Simulation summary

| Formula | Symmetry | Method | Remark | Formation energy from the elements [eV per atom] |
|---|---|---|---|---|
| ZnNiCo2Lu4 | R-3m, no. 166 | DFT (LDA) | doubtful: it includes the strain energy of another functional's geometry | -0.31 |
| InCdBa | C2/m, no. 12 | WC | doubtful: it includes the strain energy of another functional's geometry | -0.46 |
| Li2SiSeO6 | R3, no. 146 | DFT (PBEsol) | - | -1.82 |
| LiKRbP | P21/m, no. 11 | DFT (r2SCAN) | - | -0.49 |